HSE06 hybrid DFT run on Sr2ZrRuO6 in I4/m finished: max. atomic spin moment m_s = 1.563 μ_B
DFT (PBE) run on open-framework Si (Si24) in Cmcm, (001) surface, 6.4 Å film, hydrogen-capped finished: ionization energy = 4.55 eV
DFT (PBEsol) run on IrRuO4 in P-421m, #113, neutral Ir vacancy defect (VIr), supercell size: 24 atoms finished: mean density of states in a window of roughly ±0.4 eV centred on E_F = 0.556 states/eV per atom
rev-vdW-DF2 run on GeBiSbTe4 in R3m, #160 finished: enthalpy of formation = -0.15 eV per atom